First-principles data

MgSe (R3m) was studied in r2SCAN (remark: doubtful: two programs disagree under PBEsol), where its frequency of the lowest Γ-point optical mode (negative values denote imaginary frequencies) equals 53.04 1/cm.
Within SevenNet-l3i5 (machine-learned potential), Nb₃WO₈ (Pm3̄m) (+2.4% uniaxial strain along [111], other dimensions held) is found to have a frequency of the lowest Γ-point optical mode (negative values denote imaginary frequencies) of -217.1 1/cm.
Within PET-MAD-S 1.6 (machine-learned potential), ordered Cd₀.₅Hg₀.₅Te (R3m) is found to have a frequency of the lowest Γ-point optical mode (negative values denote imaginary frequencies) of 10.67 1/cm.
Pt₂Au₃ (R3̄m) (-1% biaxial strain in the (0001) plane) was studied in EAM (force field), where its frequency of the lowest Γ-point optical mode (negative values denote imaginary frequencies) equals 27.42 1/cm.